amorphous In-Ga-Zn oxide (In:Ga:Zn = 2:2:1), O atom (bonded to 1 In and 2 Ga at 1.89 to 2.07 Å), defect-free, quenched sample 5 / r2SCAN with semicore states (remark: such values missed their lab check; a learned potential made the glass) / ¹⁷O quadrupolar coupling constant C_Q 3.51 MHz
underdense amorphous InGaZnO4 of density 4.75 g/cm³, O atom (bonded to 2 In and 1 Zn; 3.81 Å from the defect) at an O vacancy holding two H (charge +2; as one H on metal and a hydroxyl; the missing O was bonded to 2 In, 1 Ga and 1 Zn; nearest metals Ga at 1.9 Å, In at 2.2 Å, In at 2.6 Å, Zn at 2.6 Å and Zn at 3.5 Å) / HSE06 on r2SCAN geometries (remark: such values missed their lab check; a learned potential made the glass) / ¹⁷O quadrupolar coupling constant C_Q 5.37 MHz
amorphous In-Ga-Zn oxide (In:Ga:Zn = 1:4:1), O atom (bonded to 2 Ga and 1 Zn; 3.02 Å from the defect) at an O vacancy (charge 0; the missing O was bonded to 3 Ga; nearest metals Ga at 1.6 Å, Ga at 1.7 Å, Ga at 2.4 Å, Ga at 2.8 Å and Ga at 3.2 Å) / r2SCAN (remark: such values missed their lab check; a learned potential made the glass) / ¹⁷O quadrupolar coupling constant C_Q 5.32 MHz / electric-field-gradient (EFG) asymmetry η 0.18
a-InZnO (In:Zn = 1:2), O atom (bonded to 3 In and 1 Zn at 2.11 to 2.18 Å), undefected host, quenched structure no. 1 / HSE06 on r2SCAN geometries (remark: such values missed their lab check; a learned potential made the glass; the sign means little, as η is near 1) / ¹⁷O quadrupolar coupling constant C_Q 2.34 MHz
a-GaZnO (Ga:Zn = 2:1), O atom (bonded to 2 Ga and 1 Zn; 3.24 Å from the defect) at an O vacancy holding one H (charge -1; as H on metal; the missing O was bonded to 3 Ga; nearest metals Ga at 1.4 Å, Ga at 1.6 Å, Ga at 2.2 Å, Ga at 3.4 Å and Zn at 3.4 Å) / HSE06 on r2SCAN geometries (remark: such values missed their lab check; a learned potential made the glass; metals trap two of the electrons, and in HSE06 such forms are almost never as stable as charge +1) / ¹⁷O quadrupolar coupling constant C_Q 5.85 MHz
amorphous In-Ga-Zn oxide (In:Ga:Zn = 1:1:4), O atom (bonded to 2 In and 2 Zn; 3.86 Å from the defect) at an O vacancy (charge 0; the missing O was bonded to 4 Zn; nearest metals Zn at 1.7 Å, Zn at 1.9 Å, Zn at 1.9 Å, Zn at 3.0 Å and In at 3.4 Å) / r2SCAN (remark: such values missed their lab check; a learned potential made the glass) / ¹⁷O quadrupolar coupling constant C_Q -2.78 MHz / electric-field-gradient (EFG) asymmetry η 0.29
amorphous phase of In-Ga-Zn-O with 2:1:1 cation stoichiometry, O atom (bonded to 2 Ga and 2 Zn; 2.82 Å from the defect) at an O vacancy (charge +2; the missing O was bonded to 1 In and 2 Ga; nearest metals In at 2.0 Å, Ga at 2.6 Å, Ga at 2.7 Å, Zn at 3.1 Å and Zn at 3.3 Å) / r2SCAN (remark: such values missed their lab check; a learned potential made the glass; the sign means little, as η is near 1) / ¹⁷O quadrupolar coupling constant C_Q 3.15 MHz / electric-field-gradient (EFG) asymmetry η 0.93
a-InGaO (In:Ga = 3:1), O atom (bonded to 2 In and 1 Ga at 1.86 to 2.14 Å), undefected host, quenched structure no. 2 / HSE06 on r2SCAN geometries (remark: such values missed their lab check; a learned potential made the glass) / ¹⁷O quadrupolar coupling constant C_Q 4.69 MHz